Simulation summary

Compound; Case; Method; Remark; Result
the reaction P2* → 2 P* on Si-terminated NbSi2(10-12); -; RPBE//rev-vdW-DF2; "not checked against measurements; the surface itself rearranges"; reaction energy relative to isolated adsorbed species, without coadsorbate interactions -0.28 eV
the reaction cyclo[CH(O)CHCHCHCH]* → CHCHCHCHCHO* on Cu(111); -; rev-vdW-DF2; not checked against measurements; reaction energy relative to isolated adsorbed species, without coadsorbate interactions 0.16 eV
fluorosilicate glass (SiOF) with 7% F (modelled as Si36F8O68); reaction Si-F + HBr → Si-Br + HF of one molecule with one Si-F bond, at one 1.58 Å bond picked as typical, with the attacked Si bonded to F at 1.58, O at 1.60, O at 1.62 and O at 1.62 Å, and the leaving F to 1 Si; PBE0-D3(BJ) on r²SCAN+rVV10 geometries; "the same calculation in r2SCAN+rVV10 missed its lab check on reaction energies; the glass is a bond-switching model"; E(reacted glass) + E(gas-phase by-product) − E(pristine glass) − E(gas-phase reactant) 0.68 eV
splitting of Mo(C2H5)F* into co-products MoF* and C2H5* on the (110) face of molybdenum; -; rev-vdW-DF2; this method puts whole depositions too far uphill; reaction energy relative to isolated adsorbed species, without coadsorbate interactions -0.01 eV
CH3NH2* → CH3NH* + H* on Al/Co-terminated CoAl(110); -; r²SCAN+rVV10//rev-vdW-DF2; "not checked against measurements; the slab's lower magnetic state isn't used"; reaction energy relative to isolated adsorbed species, without coadsorbate interactions -0.42 eV
the reaction CH2NH* → CHNH* + H* on Si-terminated HfSi(210) (axes b < c < a); -; RPBE//rev-vdW-DF2; not checked against measurements; reaction energy relative to isolated adsorbed species, without coadsorbate interactions 0.32 eV
a-WO3 surface (4.1 OH nm⁻²) representing the native oxide of tungsten; "reaction [C4H9O3P]H* + MoCl5 → [C4H9O3P]MoCl4* + HCl at a full inhibitor layer of butylphosphonic acid (bound by BuPO3H2 + OH* → PC4H10O3* + H2O; 1.4 per nm²), simulation cell cross-section 1.46 nm²"; rev-vdW-DF2//r²SCAN+rVV10; "not checked against measurements; a chelated product may be lower; one patch of a glass that a learned potential made"; net reaction energy with reactants and products at infinite separation 0.47 eV
breakdown of Ir(CH2CHCH)(CO)3 already adsorbed on Al/Ir-terminated IrAl(110) into Ir(CO)3* and CH2CHCH*; -; RPBE//rev-vdW-DF2; this method puts whole depositions too far uphill; reaction energy relative to isolated adsorbed species, without coadsorbate interactions -0.47 eV
a-SiO2 slab with 4.1 surface OH per nm²; "reaction [C2H3O2]* + MoOCl4 → Cl* + [C2H3O2]MoOCl3 at a full inhibitor layer of acetic acid (bound by AcOH + OH* → C2H3O2* + H2O; 3.4 per nm²), less one molecule per cell,, simulation cell cross-section 1.45 nm²"; HSE06-D3(BJ)//r²SCAN+rVV10; "not checked against measurements; one patch of a glass that a learned potential made; the slab has a lower form"; "final-state energy with products adsorbed, relative to reactants at infinite separation -0.69 eV; net reaction energy with reactants and products at infinite separation 0.25 eV"
Si(100)-(2×1):H with one H on each dimer atom; "etch step (*Si)SiCl3 + Cl(g) → *Si• + SiCl4(g) (Cl• breaking the last Si-Si back bond; once the site has reacted with 2 HCl), 1.18 nm^2 surface supercell"; RPBE//r²SCAN+rVV10; "not checked against measurements; its electronic state is in doubt; without the halogen atom's spin-orbit coupling"; reaction energy before product desorption, relative to the separated reactants -2.84 eV
the reaction Ti(NH2)F3* → Ti(NH)F3* + H* on N/Ti-terminated TiN(100); -; rev-vdW-DF2; this method puts whole depositions too far uphill; reaction energy relative to isolated adsorbed species, without coadsorbate interactions 0.92 eV
the reaction Al(acac)* → Al* + acac* on Al-terminated θ-CuAl2(001) precovered with 10.9 O per nm²; 1.46 nm² cell, acac: acetylacetonate; r²SCAN+rVV10//rev-vdW-DF2; "this method puts whole depositions too far uphill; the surface itself rearranges; the layer rearranges into a lower form than its reference; the layer has a lower arrangement that the search missed; may include a further rebuilding of the surface"; reaction energy relative to isolated adsorbed species, without coadsorbate interactions -0.50 eV
F-transfer step from adsorbed SiHF3 to the Ir(111) surface, SiHF3* → SiHF2* + F*; -; r²SCAN+rVV10//rev-vdW-DF2; not checked against measurements; reaction energy relative to isolated adsorbed species, without coadsorbate interactions 0.54 eV
scission of a ring bond in cyclo[CCCH2CH2CH(O)CH]*, yielding CCH2CH2CH(O)CHC*, on W(110); -; RPBE//rev-vdW-DF2; not checked against measurements; reaction energy relative to isolated adsorbed species, without coadsorbate interactions -0.26 eV
the reaction NH2* + O* → NH* + OH* on Ni(111); -; optB88-vdW//rev-vdW-DF2; not checked against measurements; reaction energy relative to isolated adsorbed species, without coadsorbate interactions -0.13 eV
bond scission in adsorbed SiN(CH3)2 yielding N(CH3)2* + Si* on the Co/Si termination of CoSi(100); -; RPBE//rev-vdW-DF2; not checked against measurements; reaction energy relative to isolated adsorbed species, without coadsorbate interactions -0.22 eV
CH2OH_ad → CHOH_ad + H_ad on δ-Ni2Si (100) (Ni-terminated, axes b < a < c); -; optB88-vdW//rev-vdW-DF2; not checked against measurements; reaction energy relative to isolated adsorbed species, without coadsorbate interactions 0.31 eV
SiBr2Cl2* → SiBrCl2* + Br* on the Si-terminated (10-11) surface of hexagonal MoSi2; -; optB88-vdW//rev-vdW-DF2; "not checked against measurements; the surface itself rearranges"; reaction energy relative to isolated adsorbed species, without coadsorbate interactions -0.94 eV
dissociation of adsorbed NiI into adsorbed Ni and adsorbed I on Al/Ni-terminated NiAl(110); -; optB88-vdW//rev-vdW-DF2; this method puts whole depositions too far uphill; reaction energy relative to isolated adsorbed species, without coadsorbate interactions 0.23 eV
splitting of RuO(CH2CHCHCH2)* into co-products RuO* and CH2CHCHCH2* on the (10-15) face of ruthenium; -; RPBE//rev-vdW-DF2; "this method puts whole depositions too far uphill; a bond is so stretched that an adsorbate may be little more than its pieces"; reaction energy relative to isolated adsorbed species, without coadsorbate interactions -0.66 eV
β-Si3N4(0001) surface with 6.0 NH2/nm² and 6.0 NH/nm²; "reaction N-AlMe2* + NH3 + NH3 → N-AlMe(NH2)* + CH4 + NH3 (co-reactant's ligand exchange; following N-H* + AlMe3 → N-AlMe2* + CH4; the grafted Al is bonded to one N and two NH2 of the surface), periodic surface cell, 1.50 nm²"; r²SCAN+rVV10; "not checked against measurements; other bonds change too"; "net reaction energy including product desorption, from separated reactants to separated products -0.49 eV; reaction energy ΔE, separated reactants → adsorbed products (before desorption) -1.04 eV; E_des (both gaseous products together) 0.55 eV"
H-transfer step from adsorbed CH3 to the Rh(211) surface, CH3* → CH2* + H*; -; r²SCAN+rVV10//rev-vdW-DF2; "not checked against measurements; the slab's lower magnetic state isn't used"; reaction energy relative to isolated adsorbed species, without coadsorbate interactions -0.10 eV
the reaction SiBrI3* → SiI3* + Br* on Si-terminated tetragonal WSi2(112); -; rev-vdW-DF2; "not checked against measurements; an adsorbate has partly split"; reaction energy relative to isolated adsorbed species, without coadsorbate interactions -0.34 eV
bond cleavage in MoO2(NH)Cl2* yielding MoO2(NH)Cl* and Cl* on the Mo/N-terminated (001) facet of β-phase Mo2N; -; RPBE//rev-vdW-DF2; "this method puts whole depositions too far uphill; the program warned about an electronic state"; reaction energy relative to isolated adsorbed species, without coadsorbate interactions -0.91 eV
a-SiN:H with 20 at.% H (Si44N62H26 model); reaction Si-N + H2S → Si-SH + H-N of one molecule with one Si-N bond, mean value for 3 representative bonds; r²SCAN on r²SCAN+rVV10 geometries; "the same calculation in r2SCAN+rVV10 missed its lab check on reaction energies; the glass is a bond-switching model; many such bonds gave no path; at some sites the attacked bond doesn't fully break; at some sites it includes a lasting rearrangement of the glass"; energy of the product minus that of the free molecule plus the empty glass 2.50 eV
amorphous Si2N2O (1.7 NH2/nm², 3.4 OH/nm², 3.4 NH/nm²); reaction N-H* + BCl3 → N-BCl2* + HCl, simulation cell cross-section 1.18 nm²; HSE06-D3(BJ)//r²SCAN+rVV10; "not checked against measurements; its edge-sharing tetrahedra may be unusually reactive; one patch of a glass that a learned potential made; the slab has a lower form"; net reaction energy with reactants and products at infinite separation -0.50 eV
a-TiO2 slab with 4.1 surface OH per nm²; reaction O-H* + Ru(chd)(CO)3 → O-Ru(CO)3(chd·H)* (Ru(chd)(CO)3 = tricarbonyl(1,3-cyclohexadiene)ruthenium), simulation cell cross-section 1.46 nm²; optB88-vdW//r²SCAN+rVV10; "not checked against measurements; one patch of a glass that a learned potential made"; final-state energy with products adsorbed, relative to reactants at infinite separation -1.20 eV
amorphous HfO2 with 6.7 OH per nm²; reaction O-H* + Ti(NMe2)4 → O-Ti(NMe2)3* + HNMe2 (Ti(NMe2)4 = tetrakis(dimethylamido)titanium), 1.19 nm² cell; r²SCAN+rVV10; "not checked against measurements; one patch of a glass that a learned potential made; other bonds change too"; "final-state energy with products adsorbed, relative to reactants at infinite separation -2.64 eV; net reaction energy with reactants and products at infinite separation -1.77 eV; ΔE_des (gaseous product) 0.87 eV"
the reaction SiI* + H* → HI* + Si* on Si-terminated TaSi2(10-12); -; RPBE//rev-vdW-DF2; not checked against measurements; reaction energy relative to isolated adsorbed species, without coadsorbate interactions 1.22 eV
Cu native-oxide surrogate, Cu2O(100) with 5.6 bridging OH per square nanometer; "reaction [C2H3O2]* + MoCl5 → Cl* + [C2H3O2]MoCl4* at a full inhibitor layer of acetic acid (bound by AcOH + OH* → C2H3O2* + H2O; 5.6 per nm²), simulation cell cross-section 1.43 nm²"; HSE06-D3(BJ)//r²SCAN+rVV10; not checked against measurements; final-state energy with products adsorbed, relative to reactants at infinite separation -1.04 eV
AlN(10-10) surface without adsorbates; reaction MoO2Cl2 → MoO2Cl* + Cl* (dissociative adsorption), periodic surface cell, 0.93 nm²; RPBE//r²SCAN+rVV10; not checked against measurements; energy of reaction, from isolated reactants to product -3.16 eV
ligand loss from Ta(N(CH3)2)3* to give Ta(N(CH3)2)2* and N(CH3)2* on aluminum-terminated Al3Ta(110); -; RPBE//rev-vdW-DF2; this method puts whole depositions too far uphill; reaction energy relative to isolated adsorbed species, without coadsorbate interactions -0.28 eV